Within DFT-r2SCAN, the (101) surface plane of monoclinic CaLaNb2O3N3 (Pm) is found to have a surface formation energy of 1.38 J/m^2. Within DFT-r2SCAN, the (001) surface plane of orthorhombic Zr6ReOs2 (Cmcm) is found to have a surface formation energy of 1.91 J/m^2. Within DFT-r2SCAN, the (112) surface plane of tetragonal LiZnGeTaN4 (I-4) (remark: may be polar) is found to have a surface formation energy of 1.99 J/m^2. The (110) surface plane of tetragonal RuBeSi (I4mm) was studied in DFT-r2SCAN, where its surface formation energy equals 1.97 J/m^2.